LiGaAsCl (I2_12_12_1, #24), +1% equibiaxial strain in (010) by RPBE → cell volume per atom 25.9 A^3/atom
W12Pt2AgAl (P2/m, #10) by LAK → cell volume per atom 15.9 A^3/atom
CaTi2O5 (Pmmn, #59) by DFT-PBE → cell volume per atom 13.4 A^3/atom
Ba3ZrTi2O9 (Cmmm, #65), uniaxial strain ε = -3% along [100] by DFT-PBE → cell volume per atom 13.5 A^3/atom